r²SCAN gives one impact of a neutral 25 eV Ar atom on initially clean W(110) carrying 7.1 Cl per square nanometre (incident along the normal, aimed at a point 0.1 Å from the highest atom, which is Cl, on a line that passes 0.08 Å from Cl 1.9 Å above the top and 1.30 Å from W 0.1 Å below the top, slab at 0 K, at the moment of the greatest force on the projectile) (remark: not checked against measurements; one trajectory, not a mean) an E$_{pot}$ − E$_{pot}$(slab at rest, projectile at ∞) of 12.53 eV.
HSE06 predicts that a Si atom (bonded to 4 N at 1.66 to 1.84 Å; 2.9 Å from the defect's centre; 4.5 Å into the amorphous Si3N4 from the other interface) at a Si dangling bond (backed by three N) with Sb in place of the Si (charge 0; 6.6 Å into the amorphous Si3N4 from the interface) in a stack of SiO$_{2}$ film on Si$_{3}$N$_{4}$ (remark: one small model of the interface) has a ground-state IAO charge of Si of 1.43 e.
harmonic transition-state theory on RPBE//rev-vdW-DF2 predicts that Co(CH$_{2}$CHCH$_{2}$)(CO)$_{3}$(ads) → Co(CH$_{2}$CHCH)(CO)$_{3}$(ads) + H(ads) on Si-terminated CoSi$_{2}$(111), N(CH$_{3}$)$_{2}$-precovered at 2.7 nm⁻² (lateral cell area: 1.49 nm²) (remark: may be too fast, as any rise to the separated fragments isn't counted; the reactant is unbound in this method, so this means little) has a log10 k$_{fwd}$ (s⁻¹) at 200 °C of 2.2, a log10 k$_{fwd}$ (s⁻¹) at 300 °C of 3.9 and a log10 k$_{fwd}$ (s⁻¹) at 400 °C of 5.1.
DD-RSH-CAM predicts that a lanthanum dopant on a zinc site in Zn$_{4}$SeS$_{3}$ (P-43m, cubic) (chemically ordered alloy) (remark: less sure for a partly filled d or f shell; a charge may not be stable; the carriers may be the host's own; this method missed its lab check) has a transition level ε(+/-) measured from the VBM of 3.60 eV and a transition level ε(+/-) measured down from the CBM of 0.11 eV.
HSE06 (partly with r2SCAN force constants) + T-matrix and Boltzmann transport gives a substitutional tungsten impurity in diamond (C) (charge state -1, 1 unpaired electron, free-carrier scattering neglected, defect concentration 1 × 10²⁰ cm⁻³) (remark: the same calculation in r2SCAN missed its lab check on dopants that give free carriers; leaves out scattering by the defect's spin or reorientation; rough, as its electronic state depends on the k-points; the force constants are rough) a ⟨τ$_{ph}$-def⁻¹⟩ at 4 THz (IFC perturbation only) of 0.96 ns⁻¹, a ⟨τ$_{ph}$-def⁻¹⟩ at 6 THz (IFC perturbation only) of 5.2 ns⁻¹, a ⟨τ$_{ph}$-def⁻¹⟩ at 8 THz (IFC perturbation only) of 19 ns⁻¹, a ⟨τ$_{ph}$-def⁻¹⟩ at 12 THz (IFC perturbation only) of 230 ns⁻¹, a ⟨τ$_{ph}$-def⁻¹⟩ at 16 THz (IFC perturbation only) of 230 ns⁻¹ and a ⟨τ$_{ph}$-def⁻¹⟩ at 24 THz (IFC perturbation only) of 120 ns⁻¹.
rev-vdW-DF2 gives an ordered monolayer of the thiol C11H24OS (R-SH → RS* + H*, R = 11-hydroxyundecyl, H* on a surface anion) on clean (10-10) facet of GaN (areal density 2.43 nm⁻², 2-molecule supercell) (remark: this kind of calculation missed its lab check) a z$_{max}$(molecules) − z$_{max}$(uncoated surface), excluding H atoms of 9.0 Å.
PBEsol predicts that the band of the bend of OH bonded to Ga and In (the lower in wavenumber of 2 such; one mode per cell) at the reacting site after the step O-H* + Si(OEt)4 → O-Si(OEt)3* + EtOH on amorphous InGaZnO$_{4}$ surface carrying 6.9 × 10¹⁴ OH/cm² (A$_{cell}$ = 1.2 nm²) (remark: not checked against measurements; one small patch, and a learned potential made the glass; the product may have lower forms; less sure, as it couples to atoms that were held; rough, from few k-points) has an IR intensity per cell summed over both in-plane directions of 27 km/mol.
r²SCAN predicts that a Zn atom (bonded to 4 O; 3.55 Å from the defect) at an O vacancy holding one H (charge -1; as H on metal; the missing O was bonded to 1 In and 3 Zn; nearest metals Zn at 2.2 Å, Zn at 2.2 Å, Zn at 2.2 Å, In at 2.3 Å and Zn at 2.7 Å) in amorphous In-Zn oxide (In:Zn = 1:1) (remark: such values missed their lab check; a learned potential made the glass; it may ionize in a larger cell; metals trap two of the electrons, and in HSE06 such forms are almost never as stable as charge +1) has a QCC C_Q for Zn-67 of -31.5 MHz and an asymmetry η$_{Q}$ of the quadrupole coupling tensor of 0.24.
optB86b-vdW on r2SCAN geometries gives a tin dopant on a silicon site in TiSi (Pnma, orthorhombic) (element-rich limits at μ$_{i}$ = μ$_{i}$(pure element) or where a vacancy formation energy reaches zero, other compounds neglected) (remark: not checked against measurements) a dissolution energy of Sn from bulk Sn (Ti-rich) of 0.36 eV and a dissolution energy of Sn from bulk Sn (Si-rich) of 1.91 eV.
r²SCAN gives an O atom (bonded to 1 In, 1 Ga and 2 Zn; 2.98 Å from the defect) at an O vacancy holding two H (charge 0; as two H on metals; the missing O was bonded to 3 In and 1 Zn; nearest metals In at 2.0 Å, In at 2.1 Å, Zn at 2.5 Å, In at 2.6 Å and Zn at 3.2 Å) in a-In–Ga–Zn–O with cation ratio In:Ga:Zn = 2:1:3 (remark: not checked against measurements; a learned potential made the glass; with the core hole its sign may differ) an initial-state O 1s core-level binding energy shift relative to the O average in the defect-free film of 0.06 eV and an O 1s BE shift (initial state only, same atom, defective minus pristine) of 0.15 eV.
r2SCAN+rVV10 gives Co₁ on α-cristobalite SiO$_{2}$(101) bearing 4.9 Cl per nm² (no chemical reaction with the support) (remark: this method missed its lab check; an atom lies within the surface; rests on an intact structure that is metastable against reacting with the surface) an E$_{b}$ = E$_{slab}$ + E$_{atom}$ − E$_{slab}$+atom of 0.76 eV.
HSE06 gives a boron dopant on an oxygen site in rhombohedral LiNbO$_{3}$ (R3c, rhombohedral) (Δμ$_{i}$ = 0 for all elements, relative to the elemental phases) (remark: an unsure finite-size correction; not checked against measurements) an energy of defect formation with the Fermi level at the gap centre of -1.19 eV.